First-principles data

| compound | case | method | remark | result |
|---|---|---|---|---|
| the aqueous cleavage of the Si-O bond of Si(NHSiH3)2(OH)-OSiH3 (a cluster model of silicon oxynitride) by acid hydrolysis with H3O⁺ | 3 further explicit waters, etchant at 1 mol/L, associative path | r2SCAN-D4/SMD//B3LYP-D4 | this method missed its lab check; the change with temperature is unreliable | log₁₀(k<sub>TST</sub>/s⁻¹) per bond (80 °C, [etchant] = 1 M) 2.3; log₁₀(k<sub>TST</sub>/s⁻¹) per bond (160 °C, [etchant] = 1 M) 2.1 |
| reaction of the F⁻ ion with SiH(SiH<sub>3</sub>)<sub>2</sub>-H (a cluster model of Si) in water that breaks the Si-H bond | 3 added explicit waters, c(etchant) = 1 mol/L, along the associative path | r2SCAN-D4/SMD//B3LYP-D4 | this method missed its lab check; the change with temperature is unreliable | log₁₀(k<sub>TST</sub>/s⁻¹) per bond (80 °C, [etchant] = 1 M) -3.4 |
| the aqueous cleavage of the Si-O bond of SiF3-OH by OH⁻ | 3 further explicit waters, etchant at 1 mol/L, associative path | DLPNO-CCSD(T)/CBS//B3LYP-D4 plus ωB97M-V/SMD solvation | this method missed its lab check; the change with temperature is unreliable | log₁₀(k<sub>TST</sub>/s⁻¹) per bond (80 °C, [etchant] = 1 M) 0.8 |
| the aqueous cleavage of the Si-O bond of Si(OSi(OH)3)F2-OSi(OH)3 (a cluster model of SiO2) by OH⁻ | 3 further explicit waters, etchant at 1 mol/L, associative path | r2SCAN-D4/SMD//B3LYP-D4 | this method missed its lab check; the change with temperature is unreliable | log₁₀(k<sub>TST</sub>/s⁻¹) per bond (80 °C, [etchant] = 1 M) 5.8 |